Computed values

Calculations on rutile SnO2 (P42/mnm) (+2% biaxial strain in the (110) plane, other dimensions held) with DFT-LDA yield a lowest Γ-point phonon frequency excluding acoustic modes (imaginary reported as negative) of 121.6 1/cm.

With MACE-MPA-0 (machine-learned potential), we obtain for monoclinic ZrTi3O8 (P2) (under 5 GPa) a lowest Γ-point phonon frequency excluding acoustic modes (imaginary reported as negative) of 101.6 1/cm.